- Mg2GeSiN4 (Pc, no. 7): DFT (PBEsol) bulk modulus K 166 GPa
- Ta6C2N (P312, no. 149), neutral C vacancy (V_C) (site 2 of 2), cell size N_atoms = 27: DFT (PBEsol) density of electronic states g(E) within roughly 0.4 eV on either side of the Fermi level 0.374 states/eV per atom
- CoCuSi4(11-20) surface (R-3m, no. 166), 7.8 Å thick film: r2SCAN meta-GGA E_vac − EF 4.62 eV
- Ti3Ag (Pm-3m), (111) surface, 11.7 Å film: DFT (PBE) E_vac − EF 4.21 eV
- yttrium hafnate(010) surface (C2/m, no. 12), 9.4 Å thick film: DFT (PBEsol) calculated minimum direct band gap 3.721 eV
- TiCu (P-6m2, no. 187): PET-MAD-S 1.6 (machine-learned potential) lowest optical phonon frequency at Γ (imaginary shown as negative) 131.6 cm^-1
- Ge3Si4 (Cm, no. 8), substitutional P on the Si site (P_Si) (site 3 of 8), 12.5% P substitution: r2SCAN meta-GGA a-axis length 12.95 angstrom, b 3.929 angstrom, unit-cell edge length c 11.60 angstrom, mean distance between the dopant and its 4 nearest neighbours 2.373 angstrom, volume change per atom -0.738 %
- alpha-tungsten monocarbide, substitutional N on the C site (N_C), 1/18 substitution: PET-OMat-S (machine-learned potential) substitution energy -0.88 eV